Simulation summary

According to r2SCAN, the Pd$_{\mathrm{Ga}}$ defect in monoclinic Ga$_{2}$O$_{3}$ (Ga site surrounded by 6 O atoms averaging 2.00 Å away, m$_{tot}$(q = +1) = 0 μB, m$_{tot}$(q = 0) = 1 μB) (remark: such barriers missed their lab check, and real ones can be far lower) has a Marcus activation energy for electron capture by the defect in charge state +1 of 0.01 eV.

At the r2SCAN level, Pt on Si's site next to interstitial Li in diamond cubic Si (Fd-3m) (net spin 0 μB at charge +1 and 1 μB at charge 0) (remark: the spin is unsure; such barriers missed their lab check, and real ones can be far lower) shows a Marcus activation energy for electron capture by the defect in charge state +1 of 0.45 eV and a Marcus barrier for hole capture in charge state 0 of 0.20 eV.

According to HISS, the Vac$_{\mathrm{Hf}}$–Vac$_{\mathrm{O}}$ center in monoclinic HfO$_{2}$ (at the O site with 3 Hf neighbors (average distance 2.08 Å), spin moment 0 μB in the -2 charge state and 1 μB in the -3 charge state, with the -3 charge state in a metastable structure) (remark: from an extrapolated curve; such barriers missed their lab check, and real ones can be far lower) has a Marcus activation energy for electron capture by the defect in charge state -2 of 0.12 eV.